{"formula": "(100)-oriented Sb3TeSe3 surface", "sg": "I-43m, #217", "xc": "r2SCAN+rVV10", "work function [eV]": 4.17}
{"formula": "VP2", "sg": "I4/mcm", "case": "(112) surface", "xc": "r²SCAN", "work function [eV]": 4.80}
{"formula": "(101)-oriented TiNb2B4 surface", "sg": "Immm, #71", "xc": "r²SCAN", "work function [eV]": 4.10}
{"formula": "(110)-oriented TaRe2 surface", "sg": "I4/mmm, #139", "xc": "r²SCAN", "work function [eV]": 4.78}
{"formula": "Zr4N5H", "sg": "I4", "case": "(100) surface", "xc": "r²SCAN", "work function [eV]": 1.82}
{"formula": "(2-1-11)-oriented Zn7Ga2 surface", "sg": "P-31m, #162", "xc": "r²SCAN", "work function [eV]": 4.08}
{"formula": "MgTi6C3O6", "sg": "P-31m", "case": "(2-1-12) surface", "xc": "r²SCAN", "work function [eV]": 3.67}
{"formula": "(105)-oriented Pt7Si2Bi surface", "sg": "I4/mmm, #139", "xc": "r²SCAN", "work function [eV]": 4.77}
{"formula": "(0001)-oriented RuPt surface", "sg": "R-3m, #166", "xc": "r²SCAN", "work function [eV]": 5.44}
{"formula": "(111)-oriented L21 Au2HfIn surface", "xc": "r²SCAN", "work function [eV]": 4.66}
{"formula": "(010)-oriented KNb2O5 surface", "sg": "Cmcm, #63", "xc": "r²SCAN", "work function [eV]": 0.92}
{"formula": "(0001)-oriented TlSnNb2S4 surface", "sg": "P-3m1, #164", "xc": "r2SCAN+rVV10", "work function [eV]": 6.14}
{"formula": "Ti2Ir3Al", "sg": "C2/m", "case": "(001) surface", "xc": "r²SCAN", "work function [eV]": 4.75}
{"formula": "Ho3Pt2", "sg": "R-3", "case": "(11-20) surface", "xc": "r²SCAN", "work function [eV]": 3.01}
{"formula": "(103)-oriented Zr2Ge surface", "sg": "I4/mcm, #140", "xc": "r²SCAN", "work function [eV]": 3.59}
{"formula": "(001)-oriented RhIrP surface", "sg": "Pnma, #62", "xc": "r²SCAN", "work function [eV]": 4.95}
{"formula": "ScHf3C4", "sg": "P2/m", "case": "(001) surface", "xc": "r²SCAN", "work function [eV]": 4.55}
{"formula": "(103)-oriented SrCu2Si2 surface", "sg": "I4/mmm, #139", "xc": "GGA-PBEsol", "work function [eV]": 3.59}
{"formula": "(201)-oriented B20 RhSi surface", "sg": "P213, #198", "xc": "r²SCAN", "work function [eV]": 4.89}
{"formula": "Sc2Fe2RuAl", "sg": "C2/m", "case": "(310) surface", "xc": "r²SCAN", "work function [eV]": 3.79}
{"formula": "(101)-oriented CsSr3Zn3Si20 surface", "sg": "P42/mmc, #131", "xc": "r²SCAN", "work function [eV]": 3.55}
{"formula": "(100)-oriented Mg13Hg4Al12 surface", "sg": "I-43m, #217", "xc": "r²SCAN", "work function [eV]": 4.06}
{"formula": "(10-10)-oriented ZrTiN2 surface", "sg": "P63/mmc, #194", "xc": "r²SCAN", "work function [eV]": 3.37}
{"formula": "(10-10)-oriented ScAlZr2N2 surface", "sg": "P63/mmc, #194", "xc": "r²SCAN", "work function [eV]": 3.39}
{"formula": "(20-21)-oriented Mg2Zn surface", "sg": "P63/mmc, #194", "xc": "r²SCAN", "work function [eV]": 3.62}
{"formula": "(107)-oriented Zr6Pd2Hg surface", "sg": "I4/mmm, #139", "xc": "r²SCAN", "work function [eV]": 3.75}
{"formula": "(100)-oriented Pt2ZnAl surface", "sg": "P21, #4", "xc": "r2SCAN+rVV10", "work function [eV]": 4.91}
{"formula": "(10-1)-oriented TaNi2Te3 surface", "sg": "P21/m, #11", "case": "nonmagnetic calculation", "xc": "r2SCAN+rVV10", "work function [eV]": 4.68}
{"formula": "Cs2AuH2", "sg": "I4/mmm", "case": "(105) surface", "xc": "r2SCAN+rVV10", "work function [eV]": 1.97}
{"formula": "(110)-oriented Ba2RhH6 surface", "sg": "Fm-3m, #225", "xc": "r²SCAN", "work function [eV]": 2.25}
{"formula": "(001)-oriented La4Ti26N39 surface", "sg": "P-1, #2", "xc": "r²SCAN", "work function [eV]": 2.88}
{"formula": "(116)-oriented ScIr2Si2 surface", "sg": "I4/mmm, #139", "xc": "r²SCAN", "work function [eV]": 4.38}